DFT results

SrYAg2 [No. 123]
functional: r2SCAN
volume: 26.6 Å³ per atom

Ba10CuRu4O20 [I4/m]
functional: r2SCAN+U
E_hull: 3 meV atom⁻¹
crystal density: 6.63 g/cm³

La2Ir9Al16 [No. 71]
functional: r2SCAN
lanthanum electric field gradient (Vzz): -10.3 ×10²¹ V/m²
EFG asymmetry (La): 0.33
La quadrupolar coupling magnitude: 51.2 MHz
max. NQR freq. (La): 10.8 MHz

LaCu3S3 [P-31m]
functional: r2SCAN
E_hull: 38 meV atom⁻¹
E_coh per atom: 4.53 eV per atom
crystal density: 5.37 g/cm³

Mn2Au5 [No. 12]
functional: r2SCAN
⟨q_Bader⟩(Mn): 1.04 e
⟨q_Bader⟩(Au): -0.42 e

half-Heusler ZrCoBi
functional: GW (G0W0 from r2SCAN)
calculated band gap: 1.11 eV

C13H11FO4 [No. 2]
functional: HSE06
calculated minimum direct band gap: 3.62 eV
calculated band gap with SOC: 3.62 eV

YSc2Ga4 [No. 139]
functional: r2SCAN
wavelength of the reflectance dip: 400 nm
dip reflectance: 42 %

N2SeS2O2 [No. 15]
functional: r2SCAN+rVV10
electron effective mass m*: 3.70 m0

YZrRhCu [No. 216]
functional: r2SCAN
nearest-neighbour Y–Cu distance: 2.90 angstrom
nearest-neighbour Y–Rh distance: 2.90 angstrom
nearest-neighbour Zr–Rh distance: 2.90 angstrom

YCu2Ga3 [P6/mmm]
functional: r2SCAN
4p-projected electron count per Ga site in the occupied bands: 2.5
centroid of the occupied Ga 4p PDOS (EF = 0): -4.10 eV

Y2AuGa8 [No. 123]
functional: r2SCAN
R(450 nm): 67 %
R(550 nm): 68 %
R(633 nm): 66 %
R(650 nm): 66 %

MgNbNi6 [P4/mmm]
functional: r2SCAN
CIE 1976 lightness: 84
colour parameter a*: 3
yellowness (b*): 2
CIELAB chroma C*: 4

Ir2FeGa [No. 225]
functional: r2SCAN
optical dielectric constant (real part, 633 nm): 16
imaginary part of the dielectric constant at a wavelength of 633 nm: 24

TlCdO(AsO4) [No. 15]
functional: r2SCAN + SOC
r2SCAN+SOC band gap: 1.25 eV

Li3La2NpS6 [No. 12]
functional: r2SCAN
effective mass of electrons at an angle of 5° to the normal of the (100) plane: 0.60 m0
conduction-band effective mass normal to that direction: 0.58 m0

VNi8 [No. 139]
functional: r2SCAN
fractional change in magnetic moment per fractional change in volume: 2.46
bulk modulus −V(∂P/∂V): 225 GPa

KSr2PuCl8 [No. 10]
functional: r2SCAN+rVV10
ΔHf: -2.61 eV per atom

Ni6ZnAl [P-6m2]
functional: r2SCAN
average Bader volume per Ni atom: 12.1 Å3
average Bader volume per Zn atom: 10.4 Å3
average Bader volume per Al atom: 5.2 Å3

Pd15Cu4In [No. 123]
functional: r2SCAN
absorptive part of the interband relative permittivity at 3 eV: 9.4
absorptive part of the interband relative permittivity at 5 eV: 6.1

TlSr2TaO6 [No. 14]
functional: r2SCAN
nearest-neighbour Ta–O distance: 1.99 angstrom
nearest-neighbour Tl–O distance: 2.25 angstrom
nearest-neighbour Sr–O distance: 2.49 angstrom

Hg3Ga2I2 [No. 10]
functional: r2SCAN+rVV10
nearest-neighbour Hg–Ga distance: 2.61 angstrom
nearest-neighbour Ga–I distance: 2.83 angstrom

Zr2Ru [No. 123]
functional: r2SCAN
ΔHf: -0.46 eV per atom

Y2NiCu3Al4 [No. 115]
functional: r2SCAN
volume: 16.9 Å³ per atom